DFT results

a-Si3N4 slab terminated by NH2 (4.3 nm⁻²) and NH (4.3 nm⁻²), reaction [CHO2]* + Mo(CO)6 → [CHO2]Mo(CO)5* + CO at a full inhibitor layer of HCOOH (bound by HCOOH + NH2* → CHO2* + NH3; 4.3 per nm²), surface cell area 1.16 nm², p = 10 Pa by transition-state theory on ωB97M-V//r2SCAN+rVV10 (remark: not checked against measurements; an unconfirmed saddle; its edge-sharing tetrahedra may be unusually reactive; one patch of a glass that a learned potential made; the separated products may be too high; the slab has a lower form; with estimated vibrations) => log10 of the net rate per site in s⁻¹, ignoring competing reactions (150 °C) -9.3, log10 of the net rate per site in s⁻¹, ignoring competing reactions (250 °C) -7.4, log10 of the net rate per site in s⁻¹, ignoring competing reactions (350 °C) -6.1
clean (111) facet of Cu, reaction SiH2I2 → SiHI2* + H*, surface cell area 0.88 nm², p = 10 Pa by transition-state theory on r2SCAN+rVV10 (remark: this method missed its lab check on sticking probabilities; assumes that the H is carried off; the adsorbed molecule has a nearly broken bond; with estimated vibrations) => log10 of the net rate per site in s⁻¹, ignoring competing reactions (150 °C) -1.3, log10 of the net rate per site in s⁻¹, ignoring competing reactions (250 °C) 1.5, log10 of the net rate per site in s⁻¹, ignoring competing reactions (350 °C) 3.3, log10 of the net rate per site in s⁻¹, ignoring competing reactions (450 °C) 4.0
clean (110) facet of W, reaction [S]* + HfCpCl3 → Cl* + [S]Hf(C5H5)Cl2* (HfCpCl3 = trichloro(cyclopentadienyl)hafnium) at a full inhibitor layer of butanethiol (bound by BuSH → C4H9* + S* + ½ H2; 2.7 per nm²), surface cell area 1.48 nm², p = 10 Pa by transition-state theory on r2SCAN+rVV10 (remark: not checked against measurements; an unconfirmed saddle; the product can fall back, so it assumes a further step that takes 1 s; the separated products may be too high; the top may be a constrained point on the way into the layer; with estimated vibrations) => log10 of the net rate per site in s⁻¹, ignoring competing reactions (150 °C) -11.8, log10 of the net rate per site in s⁻¹, ignoring competing reactions (250 °C) -12.4, log10 of the net rate per site in s⁻¹, ignoring competing reactions (350 °C) -12.7
amorphous HfO2 surface with an OH density of 6.7 nm⁻², reaction [C4H9S]* + HfCp2Me2 → Me* + [C4H9S]Hf(C5H5)2Me (HfCp2Me2 = bis(cyclopentadienyl)dimethylhafnium) at a full inhibitor layer of butanethiol (bound by BuSH + OH* → C4H9S* + H2O; 3.3 per nm²), less one molecule per cell,, surface cell area 1.19 nm², p = 10 Pa by transition-state theory on optB88-vdW//r2SCAN+rVV10 (remark: not checked against measurements; an unconfirmed saddle; one patch of a glass that a learned potential made; with estimated vibrations) => log10 of the net rate per site in s⁻¹, ignoring competing reactions (150 °C) -13.5, log10 of the net rate per site in s⁻¹, ignoring competing reactions (250 °C) -10.0, log10 of the net rate per site in s⁻¹, ignoring competing reactions (350 °C) -7.7
clean (0001) facet of Ru, reaction Si(nPr)(OMe)3 → Si(nPr)(OMe)2* + OMe* (Si(nPr)(OMe)3 = trimethoxy(propyl)silane), surface cell area 1.01 nm², p = 10 Pa by transition-state theory on r2SCAN+rVV10 (remark: this method missed its lab check on sticking probabilities; the product can fall back, so it assumes a further step that takes 1 s) => log10 of the net rate per site in s⁻¹, ignoring competing reactions (150 °C) 4.3, log10 of the net rate per site in s⁻¹, ignoring competing reactions (250 °C) 4.0, log10 of the net rate per site in s⁻¹, ignoring competing reactions (350 °C) 2.1, log10 of the net rate per site in s⁻¹, ignoring competing reactions (450 °C) -0.5
amorphous SiO2 with 4.1 OH per nm², reaction O-[C3H9Si]* + AlEt3 → O-AlEt2* + [C3H9Si]Et (AlEt3 = triethylaluminium) at a full inhibitor layer of (dimethylamino)trimethylsilane (bound by SiMe3(NMe2) + H* → SiC3H9* + C2H7N; 2.8 per nm²), 1.45 nm² cell, gas at 10 Pa by transition-state theory on r2SCAN+rVV10 (remark: not checked against measurements; one patch of a glass that a learned potential made; the slab has a lower form; with estimated vibrations) => log10 of the net rate per site in s⁻¹, ignoring competing reactions (150 °C) -18.4, log10 of the net rate per site in s⁻¹, ignoring competing reactions (250 °C) -15.5, log10 of the net rate per site in s⁻¹, ignoring competing reactions (350 °C) -13.6
amorphous Al2O3 surface with an OH density of 7.2 nm⁻², reaction Mo(CO)6 → Mo(CO)5* + CO at a full inhibitor layer of ethanol (bound by EtOH + OH* → C2H5O* + H2O; 5.4 per nm²), less one molecule per cell,, surface cell area 1.11 nm², p = 10 Pa by transition-state theory on rev-vdW-DF2//r2SCAN+rVV10 (remark: not checked against measurements; an unconfirmed saddle; one patch of a glass that a learned potential made; the separated products may be too high; the slab has a lower form; with estimated vibrations) => log10 of the net rate per site in s⁻¹, ignoring competing reactions (150 °C) -32.3, log10 of the net rate per site in s⁻¹, ignoring competing reactions (250 °C) -26.2, log10 of the net rate per site in s⁻¹, ignoring competing reactions (350 °C) -22.0
clean (110) facet of Mo, reaction WF6 → WF5* + F*, surface cell area 1.12 nm², p = 10 Pa by transition-state theory on optB88-vdW//r2SCAN+rVV10 (remark: r2SCAN+rVV10 missed its lab check on sticking probabilities; a higher saddle may lie on the way; a lower path may exist; the adsorbed molecule has a nearly broken bond; the product can fall back, so it assumes a further step that takes 1 s) => log10 of the net rate per site in s⁻¹, ignoring competing reactions (150 °C) 3.3, log10 of the net rate per site in s⁻¹, ignoring competing reactions (250 °C) 2.7, log10 of the net rate per site in s⁻¹, ignoring competing reactions (350 °C) 2.3, log10 of the net rate per site in s⁻¹, ignoring competing reactions (450 °C) 2.0
pristine (100) surface of TiN, reaction Ru(EtCp)(dmpd) → Ru(dmpd)* + EtCp* (Ru(EtCp)(dmpd) = (2,4-dimethylpentadienyl)(ethylcyclopentadienyl)ruthenium) at a full inhibitor layer of ethanol (bound by EtOH → C2H5O* + ½ H2; 6.7 per nm²), surface cell area 1.78 nm², p = 10 Pa by transition-state theory on optB88-vdW//r2SCAN+rVV10 (remark: not checked against measurements; a surface atom is drawn up, over an unknown barrier; from a constrained structure, not a true saddle; the final products' energy is unknown; with estimated vibrations) => log10 of the net rate per site in s⁻¹, ignoring competing reactions (150 °C) -69.5, log10 of the net rate per site in s⁻¹, ignoring competing reactions (250 °C) -56.5, log10 of the net rate per site in s⁻¹, ignoring competing reactions (350 °C) -47.6